Simulation summary

AgVO$_{3}$·H$_{2}$O in #62, C$_{\mathrm{O}}$, site 4c at 0.12 0.25 0.95, in the growth that favours it most by r2SCAN+rVV10 with HSE06 band edges -> formation energy E$_{f}$ of the defect with charge +2 for a Fermi level at the top of the valence band 4.12 eV, formation energy E$_{f}$ of the defect with charge +1 for a Fermi level at the top of the valence band 5.43 eV, formation energy E$_{f}$ of the defect with charge 0 for a Fermi level at the top of the valence band 7.03 eV, formation energy E$_{f}$ of the defect with charge -1 for a Fermi level at the top of the valence band 8.92 eV, formation energy E$_{f}$ of the defect with charge -2 for a Fermi level at the top of the valence band 11.38 eV
Rb2Pd3Se4 in Fddd, interstitial Pd, in the growth that favours it most by r2SCAN+rVV10 with HSE06 band edges (remark: further charges may be stable) -> formation energy E$_{f}$ of the defect with charge +1 for a Fermi level at the top of the valence band 0.61 eV, formation energy E$_{f}$ of the defect with charge 0 for a Fermi level at the top of the valence band 0.79 eV
thortveitite-type V$_{2}$Zn$_{2}$O$_{7}$, Vac$_{\mathrm{O}}$, site 2c at 0 0 0.5, in the growth that favours it most by r2SCAN with HSE06 band edges (remark: further charges may be stable; The perfect crystal gains by a distortion that a defect or a carrier set off in another calculation, so it is probably unstable at 0 K, and these numbers are for the undistorted form) -> formation energy E$_{f}$ of the defect with charge +2 for a Fermi level at the top of the valence band -4.56 eV, formation energy E$_{f}$ of the defect with charge +1 for a Fermi level at the top of the valence band -1.20 eV
minrecordite (CaZnC$_{2}$O$_{6}$), F$_{\mathrm{O}}$, in the growth that favours it most by r2SCAN with HSE06 band edges -> formation energy E$_{f}$ of the defect with charge +1 for a Fermi level at the top of the valence band -0.97 eV, formation energy E$_{f}$ of the defect with charge 0 for a Fermi level at the top of the valence band 2.79 eV, formation energy E$_{f}$ of the defect with charge -1 for a Fermi level at the top of the valence band 6.64 eV
chalcopyrite ZnGeAs2 in I-42d, O on As's site, in the growth that favours it most by r2SCAN with HSE06 band edges -> formation energy E$_{f}$ of the defect with charge 0 for a Fermi level at the top of the valence band 1.89 eV, formation energy E$_{f}$ of the defect with charge -1 for a Fermi level at the top of the valence band 2.34 eV
4H-SiC in #186, Pd$_{\mathrm{i}}$, in the growth that favours it most by r2SCAN with HSE06 band edges (remark: further charges may be stable) -> formation energy E$_{f}$ of the defect with charge +4 for a Fermi level at the top of the valence band 7.74 eV, formation energy E$_{f}$ of the defect with charge +3 for a Fermi level at the top of the valence band 7.20 eV, formation energy E$_{f}$ of the defect with charge +2 for a Fermi level at the top of the valence band 7.08 eV, formation energy E$_{f}$ of the defect with charge +1 for a Fermi level at the top of the valence band 7.49 eV, formation energy E$_{f}$ of the defect with charge 0 for a Fermi level at the top of the valence band 8.65 eV
Sn$_{3}$O$_{4}$ in #135, F$_{\mathrm{O}}$, site 8g at 0.33 0.83 0.25, in the growth that favours it most by r2SCAN with HSE06 band edges -> formation energy E$_{f}$ of the defect with charge +1 for a Fermi level at the top of the valence band -0.55 eV, formation energy E$_{f}$ of the defect with charge -1 for a Fermi level at the top of the valence band 2.79 eV
beta-SnSe, V$_{\mathrm{Se}}$, in the growth that favours it most by r2SCAN+rVV10 with HSE06 band edges (remark: further charges may be stable; By its imaginary polar vibration the perfect crystal would distort at 0 K, and these numbers are for the undistorted form) -> formation energy E$_{f}$ of the defect with charge +2 for a Fermi level at the top of the valence band 0.79 eV, formation energy E$_{f}$ of the defect with charge +1 for a Fermi level at the top of the valence band 1.26 eV, formation energy E$_{f}$ of the defect with charge 0 for a Fermi level at the top of the valence band 1.31 eV